Computed values

optB88-vdW//rev-vdW-DF2 gives the dissociation of adsorbed RuO<sub>3</sub> into adsorbed RuO<sub>2</sub> and O on CO-precovered Ru(0001) (7.9 CO per nm²) (in-plane cell area 1.02 nm²) (remark: the same calculation in rev-vdW-DF2 missed its lab check on clean surfaces' barriers; any barrier to entering the layer is left out; the top lies below the separated reactants or products) a transition-state energy referenced to the vapour-phase reactant of -3.77 eV.

rev-vdW-DF2 gives the dissociation of adsorbed N<sub>2</sub>H<sub>4</sub> into adsorbed NH<sub>2</sub>NH and H on NH-precovered Mo(110) (7.1 NH per nm²) (in-plane cell area 1.12 nm²) (remark: this method missed its lab check on clean surfaces' barriers; the layer has a lower arrangement that the search missed; the layer rearranges into a higher form than its reference, and a lower one may exist; the search may have missed a lower arrangement of the layer; any barrier to entering the layer is left out) a transition-state energy referenced to the vapour-phase reactant of -0.45 eV.